compound & space group & system & theory & remark & ¹⁰¹Ru isotropic hyperfine constant [MHz] & ¹⁰¹Ru uniaxial hyperfine parameter (A∥ − A$_{iso}$)/2 [MHz] \\
\hline
wurtzite AlN & P6$_3$mc & $\mathrm{Ru_{Al}}$, charge 0, spin 1/2, about C1 symmetry, nucleus: Ru with 4 N at 2.01 to 2.10 Å, part of the defect and with the most spin & r²SCAN on HSE06 geometries & transition-metal guests' couplings missed their lab check; the orbital term is left out, and may be large & 61.9 & 22.5 \\
4H-SiC & P63mc & Ru on Si's site, 4H polytype, charge -1, spin 1/2, on the hexagonal site of Si, about Cs symmetry, nucleus: Ru with 4 C at 2.00 to 2.07 Å, part of the defect and with the most spin & HSE06 & transition-metal guests' couplings missed their lab check; the orbital term is left out, and may be large & 24.1 & -29.6 \\